We ran HSE06 + one-dimensional multiphonon theory on Hf-site vanadium in m-HfO2 (net spin 2 μB at charge -1 and 3 μB at charge -2) (remark: other routes probably dominate; such values missed their lab check badly, and real capture can be far faster) and found that its σn(T = 300 K) for direct multiphonon capture of an electron at a defect of charge -1 is 1.5e-18 cm², its σn(T = 150 K) for direct multiphonon capture of an electron at a defect of charge -1 is 4.4e-19 cm², its σn(T = 450 K) for direct multiphonon capture of an electron at a defect of charge -1 is 2.4e-18 cm², its electron trapping coefficient at room temperature via direct multiphonon emission, trap charge state -1 prior to capture is 1.4e-11 cm³/s and its Ea of the electron capture cross section around 300 K, defect initially in charge state -1 is 0.04 eV.
When Pt on Si's site in beta-Si3N4 (P63/m) (net spin 1 μB at charge -3 and 0 μB at charge -4) is calculated with DD-r²SCAN + one-dimensional multiphonon theory with HSE06 coupling (remark: an unsure charge correction; the repulsion is overstated; depends on where the coupling is taken; such values missed their lab check badly, and real capture can be far faster), the σn(T = 300 K) for direct multiphonon capture of an electron at a defect of charge -3 is 1.4e-24 cm².
We ran HSE06 + one-dimensional multiphonon theory on Ca on Ga's site next to interstitial H in wurtzite GaN (P63mc) (net spin 1 μB at charge +1 and 0 μB at charge 0) (remark: from an extrapolated curve; such values missed their lab check badly, and real capture can be far faster) and found that its direct non-radiative multiphonon capture cross-section for holes at room temperature, defect initially in charge state 0 is 2.1e-16 cm², its direct non-radiative multiphonon capture cross-section for holes at 150 K, defect initially in charge state 0 is 3.2e-17 cm², its direct non-radiative multiphonon capture cross-section for holes at 450 K, defect initially in charge state 0 is 4.6e-16 cm², its direct multiphonon hole capture coefficient at room temperature for the defect in charge state 0 is 2.1e-09 cm³/s and its thermal activation energy of σp near 300 K, hole capture by the defect in charge state 0 is 0.06 eV.
When N on O's site in wurtzite ZnO (P63mc) (net spin 2 μB at charge +1 and 1 μB at charge 0) is calculated with HISS + one-dimensional multiphonon theory with HSE06 coupling (remark: one charge is never the lowest (negative U); from an extrapolated curve; other routes probably dominate; depends on where the coupling is taken; such values missed their lab check badly, and real capture can be far faster), the σn(T = 300 K) for direct multiphonon capture of an electron at a defect of charge +1 is 5.1e-19 cm².
When a pair made of a substitutional N dopant and a substitutional Si dopant (NGe–SiGe) in Ge-I (net spin 1 μB at charge 0 and 0 μB at charge -1) is calculated with DD-r²SCAN + one-dimensional multiphonon theory with HSE06 coupling (remark: the carrier changes its orbital on the way; from an extrapolated curve; such values missed their lab check badly, and real capture can be far faster), the σn(T = 300 K) for direct multiphonon capture of an electron at a defect of charge 0 is 1.9e-14 cm².
We ran HSE06 + one-dimensional multiphonon theory on Zn on Si's site next to a vacancy of Si in diamond cubic Si (Fd-3m) (net spin 1 μB at charge -1 and 2 μB at charge -2, in a metastable form at charge -2) (remark: it has rearranged away from the named sites; the spin is unsure; other routes probably dominate; such values missed their lab check badly, and real capture can be far faster) and found that its σn(T = 300 K) for direct multiphonon capture of an electron at a defect of charge -1 is 3.9e-18 cm², its σn(T = 150 K) for direct multiphonon capture of an electron at a defect of charge -1 is 4.5e-19 cm², its σn(T = 450 K) for direct multiphonon capture of an electron at a defect of charge -1 is 1.2e-17 cm², its electron trapping coefficient at room temperature via direct multiphonon emission, trap charge state -1 prior to capture is 8.1e-11 cm³/s and its Ea of the electron capture cross section around 300 K, defect initially in charge state -1 is 0.08 eV.
When a pair made of Si-site As and the H interstitial (As_Si–H_i) in low quartz (O2Si) (net spin 1 μB at charge -1 and 0 μB at charge -2, in a metastable form at charge -2) is calculated with HSE06 + one-dimensional multiphonon theory (remark: it has rearranged away from the named sites; one charge is never the lowest (negative U); the pair isn't bound at some charges; one vibration describes it poorly; the repulsion is overstated; such values missed their lab check badly, and real capture can be far faster), the σn(T = 300 K) for direct multiphonon capture of an electron at a defect of charge -1 is 3.1e-24 cm², the σn(T = 450 K) for direct multiphonon capture of an electron at a defect of charge -1 is 2.3e-22 cm² and the electron trapping coefficient at room temperature via direct multiphonon emission, trap charge state -1 prior to capture is 5.1e-17 cm³/s.
We ran r²SCAN + one-dimensional multiphonon theory with HSE06 coupling on the B interstitial (B_i) in 4H-CSi (net spin 1 μB at charge +2 and 0 μB at charge +1) (remark: other routes probably dominate; such values missed their lab check badly, and real capture can be far faster) and found that its direct non-radiative multiphonon capture cross-section for holes at room temperature, defect initially in charge state +1 is 3.9e-21 cm².
When Sn-site W (WSn) in rutile O2Sn (net spin 0 μB at charge +2 and 1 μB at charge +1) is calculated with HSE06 + one-dimensional multiphonon theory (remark: such values missed their lab check badly, and real capture can be far faster), the σn(T = 300 K) for direct multiphonon capture of an electron at a defect of charge +2 is 1.2e-13 cm², the σn(T = 150 K) for direct multiphonon capture of an electron at a defect of charge +2 is 2.6e-13 cm², the σn(T = 450 K) for direct multiphonon capture of an electron at a defect of charge +2 is 6.7e-14 cm², the electron trapping coefficient at room temperature via direct multiphonon emission, trap charge state +2 prior to capture is 2.8e-06 cm³/s and the Ea of the electron capture cross section around 300 K, defect initially in charge state +2 is -0.03 eV.
When a gallium–oxygen divacancy (VGa–VO) in GaInO4Zn (P2/m, #10) (with its cations ordered, on the O site with 2 Ga + 2 Zn neighbours at a mean 1.99 Å, net spin 1 μB at charge 0 and 0 μB at charge -1) is calculated with r²SCAN + one-dimensional multiphonon theory with HSE06 coupling (remark: from an extrapolated curve; near or past the s-wave limit, so it only shows fast capture; depends on where the coupling is taken; such values missed their lab check badly, and real capture can be far faster), the direct non-radiative multiphonon capture cross-section for holes at room temperature, defect initially in charge state -1 is 4e-14 cm².
We ran DD-r²SCAN + one-dimensional multiphonon theory with HSE06 coupling on O-site As (AsO) in beta-Ga2O3 (C2/m, #12) (on the O site with 4 Ga neighbours at a mean 2.01 Å, net spin 0 μB at charge +3 and 1 μB at charge +2, in a metastable form at charge +2) (remark: it has rearranged away from the named sites; one charge is never the lowest (negative U); the carrier changes its orbital on the way; from an extrapolated curve; other routes probably dominate; such values missed their lab check badly, and real capture can be far faster) and found that its σn(T = 300 K) for direct multiphonon capture of an electron at a defect of charge +3 is 8.6e-15 cm².